Relaxed structures from a DFT study of Fe on Ta's site at the 1/2⟨111⟩ edge dislocation in Ta (Im-3m)

They can include metastable forms and reference structures, such as a clean host or a free molecule. Learned potentials proposed many of the starting structures, and made any amorphous part.

The defect in the dipole's cell (FeTa413), relaxed in PBEsol with the first 230 atoms held:
414
Lattice="32.7401 0 0 0.522 27.8847 -2.6796 0 0 8.0389" pbc="T T T"
Ta 11.855 17.828 -1.352
Ta 14.636 17.769 -1.359
Ta 6.124 22.392 -1.351
Ta 14.77 22.425 -1.352
Ta 9.01 22.459 -1.354
Ta 11.891 22.471 -1.352
Ta 20.839 26.683 -1.354
Ta 3.021 26.77 -1.357
Ta 6.016 26.922 -1.368
Ta 8.977 27.024 -1.365
Ta 6.289 17.736 -1.341
Ta 9.064 17.816 -1.35
Ta 17.841 26.846 -1.341
Ta 11.919 27.045 -1.347
Ta 14.866 26.98 -1.337
Ta 6.184 5.792 -0.051
Ta 9.29 5.956 -0.074
Ta 5.526 10.532 -0.064
Ta 8.22 10.731 -0.057
Ta 27.271 0.84 -0.009
Ta 24.329 0.877 -0.025
Ta 30.217 0.892 0.003
Ta 0.45 1.016 0.001
Ta 21.366 0.99 -0.026
Ta 18.372 1.148 -0.014
Ta 3.452 1.175 -0.011
Ta 6.456 1.334 -0.024
Ta 15.372 1.312 -0.002
Ta 9.433 1.44 -0.022
Ta 12.394 1.43 0
Ta 24.4 5.441 -0.013
Ta 27.278 5.415 -0.011
Ta 30.16 5.448 -0.01
Ta 0.31 5.53 -0.017
Ta 21.514 5.519 -0.007
Ta 3.221 5.647 -0.031
Ta 18.609 5.633 0.006
Ta 15.654 5.775 0.022
Ta 16.301 10.52 0.037
Ta 13.612 10.721 0.035
Ta 10.917 10.816 -0.008
Ta 8.166 15.443 -0.017
Ta 13.68 15.44 -0.005
Ta 10.923 15.487 -0.01
Ta 8.097 20.133 -0.005
Ta 13.757 20.134 -0.019
Ta 10.927 20.164 -0.012
Ta 5.075 24.625 -0.025
Ta 16.786 24.638 0.001
Ta 8.014 24.724 -0.022
Ta 13.852 24.733 -0.004
Ta 10.933 24.766 -0.014
Ta 12.561 5.95 0.053
Ta 7.46 8.271 1.176
Ta 10.058 8.4 1.231
Ta 26.304 3.124 1.326
Ta 29.222 3.143 1.336
Ta 23.382 3.18 1.318
Ta 32.152 3.226 1.341
Ta 20.44 3.291 1.316
Ta 2.375 3.358 1.334
Ta 17.459 3.445 1.331
Ta 5.379 3.523 1.317
Ta 14.437 3.62 1.349
Ta 8.407 3.675 1.308
Ta 11.422 3.705 1.332
Ta 2.052 7.918 1.29
Ta 4.8 8.064 1.252
Ta 7.261 13.045 1.297
Ta 10 13.134 1.318
Ta 15.557 17.735 1.316
Ta 7.211 17.77 1.335
Ta 9.994 17.827 1.328
Ta 12.784 17.816 1.326
Ta 7.087 22.419 1.327
Ta 15.732 22.398 1.326
Ta 9.971 22.469 1.326
Ta 12.85 22.462 1.329
Ta 1.018 26.662 1.331
Ta 4.022 26.824 1.318
Ta 18.84 26.792 1.334
Ta 15.854 26.941 1.343
Ta 7.006 26.964 1.311
Ta 9.959 27.041 1.319
Ta 12.899 27.032 1.338
Ta 17.931 8 1.388
Ta 15.235 8.176 1.435
Ta 15.479 12.982 1.357
Ta 12.756 13.113 1.352
Ta 12.629 8.385 1.503
Ta 4.202 5.692 2.644
Ta 7.202 5.856 2.614
Ta 10.363 5.958 2.646
Ta 6.424 10.602 2.617
Ta 9.121 10.777 2.63
Ta 28.251 0.848 2.677
Ta 22.357 0.944 2.652
Ta 25.311 0.855 2.658
Ta 31.204 0.927 2.684
Ta 1.449 1.067 2.677
Ta 19.371 1.094 2.661
Ta 4.454 1.229 2.664
Ta 16.371 1.258 2.674
Ta 7.45 1.376 2.654
Ta 13.385 1.398 2.68
Ta 10.42 1.453 2.664
Ta 25.359 5.426 2.667
Ta 28.238 5.42 2.67
Ta 22.477 5.488 2.669
Ta 31.122 5.47 2.668
Ta 1.277 5.566 2.659
Ta 19.581 5.592 2.681
Ta 16.645 5.724 2.694
Ta 13.601 5.907 2.734
Ta 17.199 10.456 2.713
Ta 14.51 10.66 2.716
Ta 11.815 10.803 2.696
Ta 6.336 15.366 2.664
Ta 14.595 15.405 2.675
Ta 9.084 15.467 2.664
Ta 11.843 15.481 2.672
Ta 6.216 20.083 2.682
Ta 9.04 20.15 2.671
Ta 14.699 20.112 2.657
Ta 11.871 20.161 2.666
Ta 17.771 24.595 2.679
Ta 6.058 24.664 2.655
Ta 8.988 24.746 2.66
Ta 14.828 24.707 2.678
Ta 11.906 24.763 2.67
Ta 8.321 8.349 3.827
Ta 5.696 8.124 3.917
Ta 27.276 3.122 4.009
Ta 21.424 3.248 3.995
Ta 24.357 3.154 4
Ta 30.196 3.165 4.017
Ta 0.395 3.265 4.02
Ta 3.371 3.411 4.008
Ta 18.457 3.39 4.005
Ta 6.389 3.582 3.99
Ta 15.448 3.561 4.022
Ta 9.412 3.696 3.997
Ta 12.428 3.689 4.02
Ta 2.975 7.963 3.957
Ta 10.906 8.393 4.021
Ta 5.456 12.93 3.983
Ta 16.379 12.921 4.033
Ta 8.17 13.087 3.979
Ta 10.92 13.139 4.009
Ta 13.668 13.081 4.038
Ta 8.136 17.797 4.011
Ta 10.925 17.831 4.008
Ta 13.711 17.797 4.004
Ta 5.159 22.36 4.012
Ta 8.049 22.442 4.005
Ta 13.809 22.446 4.009
Ta 16.695 22.367 4.003
Ta 10.931 22.473 4.006
Ta 2.019 26.716 4.007
Ta 19.839 26.737 4.01
Ta 5.021 26.875 3.994
Ta 16.845 26.896 4.022
Ta 7.993 26.998 3.992
Ta 10.939 27.048 4.005
Ta 13.882 27.01 4.021
Ta 18.849 7.953 4.055
Ta 16.126 8.109 4.093
Ta 13.497 8.335 4.184
Ta 26.291 0.843 5.343
Ta 23.344 0.906 5.332
Ta 20.37 1.039 5.337
Ta 17.372 1.202 5.349
Ta 5.456 1.284 5.339
Ta 8.444 1.413 5.335
Ta 26.318 5.417 5.347
Ta 29.198 5.43 5.35
Ta 23.439 5.462 5.347
Ta 32.085 5.498 5.346
Ta 2.246 5.605 5.333
Ta 5.189 5.74 5.317
Ta 8.249 5.922 5.276
Ta 4.627 10.466 5.299
Ta 7.32 10.672 5.3
Ta 10.018 10.806 5.327
Ta 7.25 15.409 5.342
Ta 10.004 15.482 5.346
Ta 12.814 20.15 5.343
Ta 15.638 20.085 5.333
Ta 9.983 20.16 5.349
Ta 4.088 24.581 5.337
Ta 7.038 24.697 5.336
Ta 9.961 24.76 5.342
Ta 29.233 0.866 5.36
Ta 32.195 0.968 5.363
Ta 2.45 1.121 5.352
Ta 11.407 1.449 5.353
Ta 14.378 1.357 5.36
Ta 20.549 5.554 5.356
Ta 17.63 5.677 5.368
Ta 14.644 5.837 5.394
Ta 11.507 5.959 5.377
Ta 15.404 10.589 5.397
Ta 12.712 10.77 5.39
Ta 15.508 15.362 5.352
Ta 12.762 15.465 5.354
Ta 7.156 20.11 5.358
Ta 15.805 24.675 5.359
Ta 12.879 24.753 5.352
Ta 9.189 8.391 6.52
Ta 3.892 8.011 6.624
Ta 6.586 8.191 6.572
Ta 25.331 3.135 6.682
Ta 28.249 3.129 6.692
Ta 22.405 3.211 6.675
Ta 31.172 3.193 6.699
Ta 1.382 3.31 6.697
Ta 19.451 3.338 6.679
Ta 4.373 3.466 6.682
Ta 16.456 3.501 6.696
Ta 7.401 3.637 6.664
Ta 10.419 3.708 6.684
Ta 13.432 3.663 6.708
Ta 19.771 7.909 6.722
Ta 6.357 12.991 6.659
Ta 14.575 13.037 6.719
Ta 9.083 13.117 6.666
Ta 11.839 13.132 6.7
Ta 17.023 8.051 6.76
Ta 14.357 8.252 6.83
Ta 11.758 8.401 6.805
Ta 25.497 17.111 -1.367
Ta 28.159 17.074 -1.393
Ta 22.823 17.298 -1.407
Ta 20.122 17.492 -1.389
Ta 17.396 17.649 -1.373
Ta 26.708 21.881 -1.384
Ta 23.568 22.047 -1.393
Ta 20.583 22.203 -1.372
Ta 17.662 22.33 -1.36
Ta 26.805 26.428 -1.357
Ta 23.839 26.524 -1.364
Ta 30.864 17.226 -1.324
Ta 0.823 17.426 -1.312
Ta 3.536 17.598 -1.325
Ta 29.981 21.974 -1.289
Ta 33.022 22.15 -1.324
Ta 3.221 22.283 -1.339
Ta 29.763 26.473 -1.339
Ta 32.753 26.607 -1.343
Ta 24.725 19.549 -0.177
Ta 22.094 19.772 -0.088
Ta 19.367 19.929 -0.057
Ta 24.496 10.095 -0.011
Ta 27.282 10.068 -0.012
Ta 30.07 10.098 -0.013
Ta 21.734 10.196 0.004
Ta 32.833 10.201 -0.029
Ta 2.825 10.348 -0.048
Ta 19 10.339 0.021
Ta 24.552 14.815 -0.036
Ta 27.286 14.759 -0.013
Ta 30.022 14.812 0.012
Ta 21.84 14.972 -0.034
Ta 32.735 14.97 0.009
Ta 2.701 15.149 0.001
Ta 19.136 15.149 -0.025
Ta 5.422 15.318 -0.013
Ta 16.42 15.313 -0.01
Ta 27.296 19.456 -0.018
Ta 2.482 19.924 0.035
Ta 5.274 20.048 0.007
Ta 16.579 20.051 -0.03
Ta 25.788 24.184 -0.028
Ta 28.795 24.178 0.003
Ta 22.767 24.321 -0.025
Ta 31.82 24.307 0.003
Ta 2.099 24.479 -0.013
Ta 19.755 24.494 -0.009
Ta 32.494 19.765 0.068
Ta 29.866 19.542 0.156
Ta 26.338 7.731 1.33
Ta 29.168 7.743 1.325
Ta 23.51 7.778 1.338
Ta 31.991 7.81 1.313
Ta 26.366 12.418 1.324
Ta 29.116 12.444 1.337
Ta 23.611 12.486 1.319
Ta 31.864 12.53 1.333
Ta 20.887 12.632 1.33
Ta 1.846 12.693 1.32
Ta 18.183 12.801 1.346
Ta 4.553 12.868 1.308
Ta 29.081 17.107 1.34
Ta 23.716 17.232 1.3
Ta 21.021 17.429 1.291
Ta 4.45 17.649 1.35
Ta 18.31 17.6 1.303
Ta 24.594 21.982 1.269
Ta 21.565 22.16 1.303
Ta 4.19 22.322 1.336
Ta 18.631 22.292 1.317
Ta 27.789 26.425 1.332
Ta 24.83 26.483 1.315
Ta 30.756 26.51 1.342
Ta 21.842 26.626 1.321
Ta 20.701 7.871 1.352
Ta 26.418 17.076 1.366
Ta 31.759 17.293 1.385
Ta 1.723 17.489 1.368
Ta 27.859 21.881 1.356
Ta 31.013 22.037 1.373
Ta 1.266 22.194 1.351
Ta 25.581 19.511 2.489
Ta 1.007 10.247 2.646
Ta 3.726 10.406 2.624
Ta 25.45 14.768 2.644
Ta 22.984 19.703 2.579
Ta 20.284 19.883 2.612
Ta 17.511 20.015 2.645
Ta 25.423 10.081 2.668
Ta 28.212 10.073 2.666
Ta 30.992 10.128 2.662
Ta 22.65 10.155 2.679
Ta 19.906 10.289 2.695
Ta 28.178 14.818 2.711
Ta 22.744 14.919 2.65
Ta 30.919 14.858 2.694
Ta 0.895 15.036 2.688
Ta 20.034 15.09 2.651
Ta 3.606 15.207 2.676
Ta 17.324 15.26 2.666
Ta 0.646 19.821 2.739
Ta 3.406 19.968 2.704
Ta 26.792 24.159 2.662
Ta 29.797 24.202 2.689
Ta 23.778 24.263 2.65
Ta 20.754 24.439 2.667
Ta 32.831 24.367 2.677
Ta 3.096 24.531 2.661
Ta 28.126 19.383 2.797
Ta 30.705 19.62 2.806
Ta 27.281 7.73 4.008
Ta 0.188 7.842 3.988
Ta 21.634 7.835 4.025
Ta 24.452 7.758 4.014
Ta 30.109 7.761 4.001
Ta 27.283 12.42 4.006
Ta 24.533 12.46 4.002
Ta 30.033 12.46 4.011
Ta 21.796 12.584 4.005
Ta 32.773 12.586 4.008
Ta 2.75 12.75 3.994
Ta 19.083 12.744 4.021
Fe 27.286 17.018 4.005
Ta 24.707 17.162 3.976
Ta 29.871 17.158 4.038
Ta 21.943 17.363 3.961
Ta 2.623 17.544 4.04
Ta 19.223 17.546 3.978
Ta 5.364 17.694 4.023
Ta 16.482 17.694 3.992
Ta 25.667 21.911 3.958
Ta 22.559 22.107 3.978
Ta 32.024 22.097 4.041
Ta 2.247 22.239 4.025
Ta 19.603 22.248 3.992
Ta 25.82 26.448 3.996
Ta 28.774 26.441 4.019
Ta 22.843 26.571 3.997
Ta 31.751 26.555 4.02
Ta 32.639 17.358 4.057
Ta 28.907 21.907 4.056
Ta 26.467 19.381 5.208
Ta 23.886 19.629 5.214
Ta 26.352 10.072 5.348
Ta 29.141 10.083 5.346
Ta 31.916 10.158 5.336
Ta 1.919 10.296 5.318
Ta 26.394 14.818 5.303
Ta 23.655 14.86 5.321
Ta 20.94 15.037 5.326
Ta 18.232 15.205 5.34
Ta 21.203 19.828 5.279
Ta 18.445 19.973 5.313
Ta 24.788 24.211 5.327
Ta 21.758 24.382 5.34
Ta 23.574 10.125 5.353
Ta 20.819 10.241 5.368
Ta 18.099 10.396 5.388
Ta 29.123 14.767 5.369
Ta 31.831 14.917 5.364
Ta 1.801 15.09 5.363
Ta 4.515 15.263 5.35
Ta 31.606 19.695 5.441
Ta 1.565 19.878 5.405
Ta 4.341 20.011 5.372
Ta 27.79 24.156 5.354
Ta 30.808 24.251 5.367
Ta 1.098 24.424 5.351
Ta 18.76 24.546 5.356
Ta 29.009 19.508 5.523
Ta 25.394 7.741 6.69
Ta 28.224 7.733 6.685
Ta 22.571 7.805 6.701
Ta 31.051 7.782 6.677
Ta 1.122 7.879 6.66
Ta 25.45 12.444 6.676
Ta 28.2 12.418 6.688
Ta 22.704 12.53 6.681
Ta 30.956 12.487 6.694
Ta 0.944 12.635 6.684
Ta 19.986 12.689 6.694
Ta 3.652 12.807 6.67
Ta 17.282 12.86 6.708

The defect in the dipole's cell (FeTa413, net moment 0.5 μB), relaxed in PBEsol with the first 229 atoms held:
414
Lattice="32.7401 0 0 0.522 27.8847 -2.6796 0 0 8.0389" pbc="T T T"
Ta 11.855 17.828 -1.352
Ta 14.636 17.769 -1.359
Ta 14.77 22.425 -1.352
Ta 9.01 22.459 -1.354
Ta 11.891 22.471 -1.352
Ta 6.016 26.922 -1.368
Ta 8.977 27.024 -1.365
Ta 6.289 17.736 -1.341
Ta 9.064 17.816 -1.35
Ta 11.919 27.045 -1.347
Ta 14.866 26.98 -1.337
Ta 6.184 5.792 -0.051
Ta 9.29 5.956 -0.074
Ta 5.526 10.532 -0.064
Ta 8.22 10.731 -0.057
Ta 6.456 1.334 -0.024
Ta 15.372 1.312 -0.002
Ta 9.433 1.44 -0.022
Ta 12.394 1.43 0
Ta 24.4 5.441 -0.013
Ta 30.16 5.448 -0.01
Ta 0.31 5.53 -0.017
Ta 21.514 5.519 -0.007
Ta 3.221 5.647 -0.031
Ta 18.609 5.633 0.006
Ta 15.654 5.775 0.022
Ta 24.496 10.09 -0.008
Ta 27.282 10.057 -0.012
Ta 30.071 10.093 -0.016
Ta 21.73 10.191 0.004
Ta 32.836 10.195 -0.029
Ta 2.827 10.346 -0.049
Ta 18.999 10.337 0.022
Ta 16.301 10.52 0.037
Ta 13.612 10.721 0.035
Ta 10.917 10.816 -0.008
Ta 5.425 15.317 -0.012
Ta 16.416 15.313 -0.011
Ta 8.166 15.443 -0.017
Ta 13.68 15.44 -0.005
Ta 10.923 15.487 -0.01
Ta 8.097 20.133 -0.005
Ta 13.757 20.134 -0.019
Ta 16.574 20.053 -0.031
Ta 10.927 20.164 -0.012
Ta 8.014 24.724 -0.022
Ta 13.852 24.733 -0.004
Ta 10.933 24.766 -0.014
Ta 12.561 5.95 0.053
Ta 7.46 8.271 1.176
Ta 10.058 8.4 1.231
Ta 20.44 3.291 1.316
Ta 2.375 3.358 1.334
Ta 17.459 3.445 1.331
Ta 5.379 3.523 1.317
Ta 14.437 3.62 1.349
Ta 8.407 3.675 1.308
Ta 11.422 3.705 1.332
Ta 26.337 7.727 1.329
Ta 29.168 7.74 1.324
Ta 23.509 7.775 1.338
Ta 31.992 7.807 1.313
Ta 2.052 7.918 1.29
Ta 4.8 8.064 1.252
Ta 20.884 12.626 1.33
Ta 1.853 12.686 1.319
Ta 18.179 12.797 1.345
Ta 4.556 12.866 1.307
Ta 7.261 13.045 1.297
Ta 10 13.134 1.318
Ta 15.557 17.735 1.316
Ta 7.211 17.77 1.335
Ta 9.994 17.827 1.328
Ta 12.784 17.816 1.326
Ta 7.087 22.419 1.327
Ta 15.732 22.398 1.326
Ta 9.971 22.469 1.326
Ta 12.85 22.462 1.329
Ta 15.854 26.941 1.343
Ta 7.006 26.964 1.311
Ta 9.959 27.041 1.319
Ta 12.899 27.032 1.338
Ta 20.7 7.869 1.353
Ta 17.931 8 1.388
Ta 15.235 8.176 1.435
Ta 15.479 12.982 1.357
Ta 12.756 13.113 1.352
Ta 12.629 8.385 1.503
Ta 4.202 5.692 2.644
Ta 7.202 5.856 2.614
Ta 10.363 5.958 2.646
Ta 1.011 10.242 2.645
Ta 3.728 10.404 2.624
Ta 6.424 10.602 2.617
Ta 9.121 10.777 2.63
Ta 4.454 1.229 2.664
Ta 16.371 1.258 2.674
Ta 7.45 1.376 2.654
Ta 13.385 1.398 2.68
Ta 10.42 1.453 2.664
Ta 25.359 5.426 2.667
Ta 22.477 5.488 2.669
Ta 31.122 5.47 2.668
Ta 1.277 5.566 2.659
Ta 19.581 5.592 2.681
Ta 16.645 5.724 2.694
Ta 13.601 5.907 2.734
Ta 25.423 10.071 2.669
Ta 28.213 10.061 2.667
Ta 30.996 10.12 2.661
Ta 22.649 10.151 2.679
Ta 19.905 10.285 2.695
Ta 17.199 10.456 2.713
Ta 14.51 10.66 2.716
Ta 11.815 10.803 2.696
Ta 17.322 15.259 2.665
Ta 6.336 15.366 2.664
Ta 14.595 15.405 2.675
Ta 9.084 15.467 2.664
Ta 11.843 15.481 2.672
Ta 9.04 20.15 2.671
Ta 14.699 20.112 2.657
Ta 11.871 20.161 2.666
Ta 8.988 24.746 2.66
Ta 14.828 24.707 2.678
Ta 11.906 24.763 2.67
Ta 8.321 8.349 3.827
Ta 5.696 8.124 3.917
Ta 3.371 3.411 4.008
Ta 18.457 3.39 4.005
Ta 6.389 3.582 3.99
Ta 15.448 3.561 4.022
Ta 9.412 3.696 3.997
Ta 12.428 3.689 4.02
Ta 27.281 7.724 4.008
Ta 0.189 7.84 3.988
Ta 21.633 7.833 4.026
Ta 24.45 7.754 4.015
Ta 30.111 7.757 4.001
Ta 2.975 7.963 3.957
Ta 10.906 8.393 4.021
Ta 2.755 12.745 3.994
Ta 19.079 12.739 4.021
Ta 5.456 12.93 3.983
Ta 16.379 12.921 4.033
Ta 8.17 13.087 3.979
Ta 10.92 13.139 4.009
Ta 13.668 13.081 4.038
Ta 16.476 17.695 3.991
Ta 8.136 17.797 4.011
Ta 10.925 17.831 4.008
Ta 13.711 17.797 4.004
Ta 8.049 22.442 4.005
Ta 13.809 22.446 4.009
Ta 10.931 22.473 4.006
Ta 16.845 26.896 4.022
Ta 7.993 26.998 3.992
Ta 10.939 27.048 4.005
Ta 13.882 27.01 4.021
Ta 18.849 7.953 4.055
Ta 16.126 8.109 4.093
Ta 13.497 8.335 4.184
Ta 17.372 1.202 5.349
Ta 5.456 1.284 5.339
Ta 8.444 1.413 5.335
Ta 29.198 5.43 5.35
Ta 23.439 5.462 5.347
Ta 32.085 5.498 5.346
Ta 2.246 5.605 5.333
Ta 5.189 5.74 5.317
Ta 8.249 5.922 5.276
Ta 26.352 10.06 5.348
Ta 29.143 10.073 5.346
Ta 31.918 10.155 5.336
Ta 1.921 10.292 5.318
Ta 4.627 10.466 5.299
Ta 7.32 10.672 5.3
Ta 10.018 10.806 5.327
Ta 18.225 15.203 5.339
Ta 7.25 15.409 5.342
Ta 10.004 15.482 5.346
Ta 12.814 20.15 5.343
Ta 15.638 20.085 5.333
Ta 9.983 20.16 5.349
Ta 7.038 24.697 5.336
Ta 9.961 24.76 5.342
Ta 11.407 1.449 5.353
Ta 14.378 1.357 5.36
Ta 20.549 5.554 5.356
Ta 17.63 5.677 5.368
Ta 14.644 5.837 5.394
Ta 11.507 5.959 5.377
Ta 23.571 10.117 5.355
Ta 20.815 10.236 5.369
Ta 18.097 10.394 5.388
Ta 15.404 10.589 5.397
Ta 12.712 10.77 5.39
Ta 4.518 15.263 5.351
Ta 15.508 15.362 5.352
Ta 12.762 15.465 5.354
Ta 7.156 20.11 5.358
Ta 15.805 24.675 5.359
Ta 12.879 24.753 5.352
Ta 9.189 8.391 6.52
Ta 3.892 8.011 6.624
Ta 6.586 8.191 6.572
Ta 1.382 3.31 6.697
Ta 19.451 3.338 6.679
Ta 4.373 3.466 6.682
Ta 16.456 3.501 6.696
Ta 7.401 3.637 6.664
Ta 10.419 3.708 6.684
Ta 13.432 3.663 6.708
Ta 25.393 7.737 6.691
Ta 28.225 7.728 6.686
Ta 22.569 7.802 6.701
Ta 31.052 7.78 6.677
Ta 1.123 7.877 6.66
Ta 19.771 7.909 6.722
Ta 19.98 12.682 6.695
Ta 3.656 12.804 6.67
Ta 17.279 12.858 6.708
Ta 6.357 12.991 6.659
Ta 14.575 13.037 6.719
Ta 9.083 13.117 6.666
Ta 11.839 13.132 6.7
Ta 17.023 8.051 6.76
Ta 14.357 8.252 6.83
Ta 11.758 8.401 6.805
Ta 25.496 17.128 -1.396
Ta 22.806 17.291 -1.401
Ta 20.109 17.486 -1.395
Ta 17.391 17.649 -1.373
Ta 23.589 22.036 -1.4
Ta 20.587 22.205 -1.374
Ta 17.662 22.331 -1.361
Ta 26.807 26.432 -1.359
Ta 23.834 26.528 -1.373
Ta 20.84 26.681 -1.357
Ta 3.018 26.765 -1.354
Ta 28.183 17.157 -1.328
Ta 30.878 17.217 -1.304
Ta 0.837 17.42 -1.299
Ta 3.546 17.596 -1.32
Ta 26.715 21.995 -1.346
Ta 29.941 21.958 -1.297
Ta 33.011 22.141 -1.315
Ta 3.218 22.282 -1.335
Ta 6.122 22.392 -1.349
Ta 29.755 26.446 -1.328
Ta 32.745 26.594 -1.335
Ta 17.843 26.844 -1.342
Ta 24.709 19.538 -0.189
Ta 22.08 19.77 -0.105
Ta 19.36 19.929 -0.06
Ta 27.271 0.832 -0.01
Ta 24.332 0.873 -0.03
Ta 30.214 0.888 0.007
Ta 0.445 1.009 0.004
Ta 21.37 0.985 -0.029
Ta 18.374 1.147 -0.015
Ta 3.449 1.173 -0.011
Ta 27.279 5.413 -0.011
Ta 24.548 14.811 -0.04
Ta 27.289 14.784 -0.014
Ta 30.026 14.822 0.015
Ta 21.832 14.962 -0.039
Ta 32.743 14.956 0.016
Ta 2.709 15.145 0.001
Ta 19.128 15.144 -0.025
Ta 27.307 19.648 0.011
Ta 2.493 19.924 0.04
Ta 5.279 20.05 0.009
Ta 28.75 24.101 0.05
Ta 25.748 24.214 -0.033
Ta 22.758 24.318 -0.033
Ta 31.806 24.279 0.019
Ta 2.092 24.471 -0.007
Ta 19.759 24.492 -0.013
Ta 5.072 24.623 -0.024
Ta 16.788 24.636 0
Ta 32.515 19.759 0.093
Ta 29.901 19.54 0.155
Ta 24.672 21.959 1.25
Ta 26.305 3.119 1.327
Ta 29.222 3.138 1.336
Ta 23.385 3.177 1.317
Ta 32.151 3.223 1.341
Ta 26.367 12.419 1.323
Ta 29.118 12.435 1.331
Ta 23.616 12.482 1.321
Ta 31.865 12.525 1.332
Ta 26.399 17.139 1.292
Ta 23.704 17.22 1.283
Ta 21.008 17.425 1.279
Ta 18.301 17.598 1.3
Fe 27.801 22.103 1.333
Ta 21.573 22.155 1.296
Ta 4.19 22.324 1.339
Ta 18.63 22.292 1.313
Ta 27.79 26.411 1.33
Ta 24.832 26.474 1.317
Ta 30.753 26.496 1.338
Ta 21.843 26.621 1.319
Ta 1.011 26.654 1.334
Ta 4.018 26.821 1.32
Ta 18.842 26.789 1.333
Ta 29.079 17.167 1.371
Ta 31.776 17.277 1.374
Ta 1.739 17.481 1.376
Ta 4.456 17.647 1.351
Ta 30.936 22.001 1.404
Ta 1.257 22.191 1.356
Ta 25.57 19.493 2.52
Ta 22.969 19.702 2.546
Ta 22.356 0.944 2.65
Ta 25.462 14.792 2.645
Ta 22.735 14.901 2.637
Ta 20.029 15.086 2.649
Ta 20.275 19.881 2.606
Ta 17.507 20.015 2.641
Ta 26.834 24.09 2.611
Ta 23.781 24.245 2.634
Ta 25.314 0.844 2.657
Ta 28.252 0.834 2.672
Ta 31.202 0.916 2.685
Ta 1.446 1.062 2.678
Ta 19.371 1.093 2.66
Ta 28.238 5.416 2.669
Ta 28.203 14.79 2.677
Ta 30.936 14.851 2.698
Ta 0.905 15.02 2.691
Ta 3.612 15.204 2.676
Ta 28.153 19.664 2.699
Ta 3.416 19.969 2.708
Ta 6.216 20.084 2.683
Ta 29.834 24.233 2.693
Ta 20.756 24.432 2.659
Ta 32.831 24.357 2.683
Ta 3.088 24.529 2.665
Ta 17.773 24.593 2.678
Ta 6.055 24.663 2.655
Ta 30.768 19.584 2.838
Ta 0.675 19.821 2.75
Ta 24.36 3.147 3.999
Ta 27.277 3.113 4.009
Ta 21.425 3.246 3.995
Ta 30.194 3.158 4.017
Ta 0.394 3.263 4.02
Ta 24.532 12.45 3.999
Ta 27.284 12.416 4.006
Ta 30.035 12.455 4.013
Ta 21.793 12.573 4.006
Ta 32.776 12.573 4.008
Ta 27.296 17.149 3.995
Ta 24.603 17.164 3.962
Ta 21.907 17.361 3.957
Ta 2.641 17.541 4.049
Ta 19.207 17.544 3.971
Ta 5.37 17.695 4.024
Ta 25.665 21.93 3.956
Ta 28.923 22 4.013
Ta 22.565 22.099 3.966
Ta 32.004 22.082 4.047
Ta 2.238 22.241 4.027
Ta 19.605 22.248 3.988
Ta 5.157 22.36 4.014
Ta 16.697 22.367 4.002
Ta 25.826 26.431 3.986
Ta 28.771 26.44 4.019
Ta 22.845 26.564 3.99
Ta 31.752 26.555 4.028
Ta 2.017 26.714 4.01
Ta 19.841 26.733 4.007
Ta 5.018 26.873 3.996
Ta 29.98 17.171 4.058
Ta 32.674 17.352 4.061
Ta 23.84 19.626 5.189
Ta 26.291 0.829 5.346
Ta 23.347 0.897 5.331
Ta 20.372 1.036 5.335
Ta 26.319 5.414 5.347
Ta 23.639 14.848 5.315
Ta 26.375 14.782 5.335
Ta 20.93 15.025 5.324
Ta 26.445 19.53 5.26
Ta 21.18 19.83 5.272
Ta 18.436 19.974 5.31
Ta 24.78 24.215 5.318
Ta 27.794 24.175 5.348
Ta 21.763 24.378 5.331
Ta 4.081 24.577 5.341
Ta 29.231 0.853 5.361
Ta 32.195 0.965 5.365
Ta 2.45 1.12 5.354
Ta 29.114 14.802 5.366
Ta 31.841 14.896 5.379
Ta 1.806 15.086 5.365
Ta 1.577 19.877 5.414
Ta 4.344 20.012 5.378
Ta 30.808 24.243 5.376
Ta 1.087 24.419 5.359
Ta 18.765 24.543 5.352
Ta 29.008 19.555 5.478
Ta 31.625 19.69 5.487
Ta 25.332 3.131 6.681
Ta 28.249 3.123 6.691
Ta 22.406 3.208 6.675
Ta 31.171 3.19 6.699
Ta 25.449 12.429 6.68
Ta 28.202 12.422 6.688
Ta 22.703 12.524 6.682
Ta 30.951 12.484 6.693
Ta 0.944 12.629 6.683
